DFT results

PBE0-D3(BJ)/SMD//B3LYP-D4 run on SiF3–CH3 + HF·H3O⁺ (aqueous Si–C cleavage, low-k OSG cluster model), 3 further explicit waters, etchant at 1 mol/L, its parts already together, associative path (remark: this method missed its lab check) finished: Gibbs free energy of association of the separated reactants into the reactant complex at 25 °C = 31.5 kJ mol⁻¹, ΔG‡(TS1) vs. separated reactants (Si–F formation, 25 °C) = 57.8 kJ mol⁻¹, relative Gibbs energy of the intermediate adduct (25 °C, separated reactants taken as zero) = 51.9 kJ mol⁻¹, Gibbs energy of the second transition state relative to the separated reactants (Si-O forms, Si-C breaks and H transfer, 25 °C) = 152.6 kJ/mol, ΔG(separated reactants → product complex) at 25 °C = -32.9 kJ mol⁻¹
r2SCAN-D4//ωB97X-D3(BJ) run on gas-phase dissociation PCl2(OiPr) → PCl2 + OiPr (remark: not checked against measurements) finished: bond cleavage energy at 0 K = 3.56 eV
RPBE//rev-vdW-DF2 run on the reaction NH3* + O* → NH2* + OH* on Ni-terminated δ-Ni2Si(100) (axes b < a < c) finished: activation energy relative to the separately adsorbed reactants = 0.87 eV
DD-RSH-CAM run on tellurantimony (Sb2Te3), substitutional arsenic impurity at the tellurium site (As_Te), on the 6c site with 3 Sb neighbours at a mean 3.00 Å finished: distance between As and its nearest neighbor Sb in the -1 charge state = 2.73 Å, As displacement from the ideal lattice site, charge state -1 = 0.05 Å
PBE0-D3(BJ)//ωB97X-D3(BJ) run on gas-phase ion-pair formation e⁻ + iPr-fmd → (CH3)2CHNCHNC(CH3)2⁺ + H⁻ + e⁻, parent molecule: the neutral radical of the N,N'-diisopropylformamidinato ligand (remark: not checked against measurements) finished: reaction threshold energy from thermochemistry at 0 K = 8.76 eV
DFT-HSE06 run on quartz (SiO2) (P3221), pair made of a hydrogen interstitial defect and a substitutional aluminum impurity at the silicon site (H_i–Al_Si), charge +1, spin 1/2, about C1 symmetry, nucleus: Al with 4 O at 1.66 to 1.83 Å, part of the defect, 1.76 Å from the atom with the most spin (remark: HSE06, which gave the structure, may spread the hole too far; the isotropic part lacks core polarization) finished: principal ²⁷Al hyperfine coupling of smallest magnitude = -31.9 MHz, principal ²⁷Al hyperfine coupling of second-largest magnitude = -34.5 MHz, ²⁷Al principal hyperfine constant Aii (largest in magnitude) = -35.4 MHz
DFT-r2SCAN run on amorphous In-Ga-Zn oxide (In:Ga:Zn = 1:1:4), O atom (bonded to 1 Ga and 3 Zn; 3.85 Å from the defect) at interstitial H (charge +1; as a hydroxyl; nearest metals Zn at 2.5 Å, Zn at 2.5 Å, Zn at 2.6 Å, Zn at 2.7 Å and Ga at 3.2 Å) (remark: not checked against measurements; a learned potential made the glass; without the cell's charged background, about 0.2 eV higher per unit of positive charge; with the core hole its sign may differ) finished: initial-state oxygen 1s core-electron binding energy minus its mean value in the film without defects = -0.36 eV, initial-state O 1s core-level shift (CLS) from the same atom's binding energy in the pristine structure = 0.03 eV
DD-r2SCAN run on zinc blende GaAs (F-43m), tungsten interstitial defect (W_i), in its lowest form at each charge finished: lowest of the three principal elastic dipole components, charge +1, Fermi level pinned to the VBM (positive = lattice dilation) = 3.7 eV, median eigenvalue of Pij for q = +1 and EF = Ev (positive = lattice expansion) = 3.7 eV, highest elastic dipole principal value for the defect with charge +1, Fermi level at the top of the valence band (expansion positive) = 6.1 eV
ωB97M-V//ωB97X-D3(BJ) run on gas-phase ion-pair formation e⁻ + SiH(NEt2) → Si(NEt2)⁺ + H⁻ + e⁻ (remark: not checked against measurements) finished: reaction threshold energy from thermochemistry at 0 K = 8.39 eV
LAK on r2SCAN geometries run on amorphous In-Ga-Zn oxide (In:Ga:Zn = 1:4:1), O atom (bonded to 2 Ga and 1 Zn; 2.56 Å from the defect) at an O vacancy holding two H (charge 0; as two H on metals; the missing O was bonded to 1 In and 2 Ga; nearest metals Ga at 2.1 Å, Ga at 2.4 Å, In at 2.5 Å, Ga at 2.9 Å and Ga at 3.3 Å) (remark: such values missed their lab check; a learned potential made the glass) finished: ¹⁷O C_Q = 4.29 MHz
PBEsol on rescaled r2SCAN geometries run on TiN (Fm-3m), free-standing 1.8 nm thick (110) film, 12 atomic layers (remark: functionals differ widely on its moments) finished: maximum atomic magnetic moment = 0.00 μ_B
PBEsol at r2SCAN's lattice run on monoclinic ZrO2, nitrogen interstitial defect (N_i), charge +2, C1 symmetry finished: mean separation of the defect's nitrogen atom from 2 neighbouring oxygen atoms = 1.365 Å
RPBE ΔSCF on r2SCAN+rVV10 geometries run on clean NiSi(010) surface (indexed in Pnma with b as the shortest axis), Al atom (in C4H10Al; bonded to 2 C, and to 2 Ni of the surface) of reacted AlEt3 (split into C4H10Al (on Ni) and C2H5 (on Si)), coverage 0.89 per nm² (remark: its lab check passed, but had no case like this; the thin slab distorts; the surface is metastable, as it has a lower form; its calibration, in a metal, may not carry over; other products may be lower) finished: aluminum 2p3/2 electron binding energy below the Fermi level after calibration against a single experimental peak = 72.83 eV
RPBE//rev-vdW-DF2 run on CH3CCH* → CH3CC* + H* on the Sc/Si-terminated ScSi(010) surface (lattice constants c < a < b) finished: barrier height from the adsorbed reactant to the transition state = 0.76 eV, transition-state energy relative to the gas-phase reactant = -0.18 eV
LAK on r2SCAN geometries run on InGaZnO4 in a low-density amorphous state at 5.24 g/cm³, In atom (bonded to 6 O; 3.83 Å from the defect) (the higher in coupling of 2 such) at an O vacancy holding one H (charge +1; as H on metal; the missing O was bonded to 2 In and 1 Zn; nearest metals In at 2.0 Å, In at 2.1 Å, Zn at 2.2 Å, Zn at 3.1 Å and Ga at 3.2 Å) (remark: such values missed their lab check, which had only other elements; a learned potential made the glass) finished: indium-115 quadrupolar coupling C_Q = 65 MHz
r2SCAN-D4/SMD//B3LYP-D4 with 12 explicit outer waters run on aqueous-phase deprotonation [Mo(H2O)6]³⁺ → [Mo(OH)(H2O)5]²⁺ + H⁺ (remark: the same calculation in ωB97M-V/SMD missed its lab check; the method's mean absolute error on like measurements is 2.6 log units) finished: dissociation constant (pKa, 25 °C) = -2.0